PBEsol run on TiTaFe2 (space group Fm-3m) finished: DOS near EF (about ±0.2 eV) = 0.782 states/eV per atom, Fermi velocity averaged over the Fermi surface = 3.499 10⁵ m/s, spin polarization ratio near the Fermi energy = 63.10 %, G_Hill = 79.46 GPa, VRH Young's modulus = 213.2 GPa, elastic tensor component C11 = 341.9 GPa
PBEsol run on ScInGa2Se6 (space group P-3m1) (remark: doubtful) finished: DOS near EF (about ±0.2 eV) = 0.288 states/eV per atom